We ran r2SCAN+rVV10 on La2SnSb (Cmcm) and found that its reflectance (λ = 450 nm) is 41 %, its reflectance (λ = 550 nm) is 40 %, its reflectance (λ = 633 nm) is 42 % and its reflectance (λ = 650 nm) is 42 %.
We ran DFT (r2SCAN) on Co3 Pt13 (Amm2) and found that its density of states at the Fermi energy including spin-orbit interaction is 1.00 per eV per atom and its cohesive energy per atom with spin-orbit coupling (SOC) is 5.06 eV per atom.
When Cr2 Fe1 Te4 (C2/m) is calculated with DFT (r2SCAN), the number of electrons in occupied 5p states per Te atom is 4.5 and the E_F-referenced center of mass of the occupied Te 5p partial DOS is -3.32 eV.
We ran DFT (r2SCAN) on Ce1 Ge2 Ni1 Ru1 (P4/nmm) and found that its number of electrons in occupied 5d states per Ce atom is 2.3, its E_F-referenced center of mass of the occupied Ce 5d partial DOS is -2.78 eV, its number of electrons in occupied 4f states per Ce atom is 1.1, its E_F-referenced center of mass of the occupied Ce 4f partial DOS is -0.54 eV, its number of electrons in occupied 3d states per Ni atom is 8.9 and its E_F-referenced center of mass of the occupied Ni 3d partial DOS is -2.11 eV.